the reaction RuO4* → RuO3* + O* on Ru(0001) was studied in harmonic transition-state theory on optB88-vdW//rev-vdW-DF2 (remark: the same calculation in rev-vdW-DF2 missed its lab check on barriers; it probably has a faster way to split; the saddle is mainly another motion than the bond's breaking; further bonds break past the saddle), where its log10(k_f/s⁻¹) at 200 °C equals 10.1, its log10(k_f/s⁻¹) at 300 °C equals 10.4, its log10(k_f/s⁻¹) at 400 °C equals 10.6, its 300 °C reverse rate constant per site at unit coverages, log10(k/s⁻¹) equals 1.1 and its log10 of the reaction probability per incident gas molecule at 300 °C equals 0.0.

MoCl4* + Zn* → MoCl3* + ZnCl* on Mo(110) (14.3 Zn/nm² precoverage) (slab area 1.12 × 10⁻¹⁴ cm² per cell) was studied in harmonic transition-state theory on RPBE//rev-vdW-DF2 (remark: may be too fast, as any rise to the separated fragments isn't counted), where its log10 of the forward rate constant in s⁻¹ at 200 °C, per site at unit coverages equals 7.0, its log10 of the forward rate constant in s⁻¹ at 300 °C, per site at unit coverages equals 8.1 and its log10 of the forward rate constant in s⁻¹ at 400 °C, per site at unit coverages equals 8.9.

Within harmonic transition-state theory on r2SCAN+rVV10//rev-vdW-DF2, CH3C(CH)OH* → CH3C(C)OH* + H* on Rh(111) (remark: the same calculation in rev-vdW-DF2 missed its lab check on barriers; the slab's lower magnetic state isn't used) is found to have a log10(k_f/s⁻¹) at 200 °C of 12.5, a log10(k_f/s⁻¹) at 300 °C of 12.8, a log10(k_f/s⁻¹) at 400 °C of 12.9 and a 300 °C reverse rate constant per site at unit coverages, log10(k/s⁻¹) of 6.9.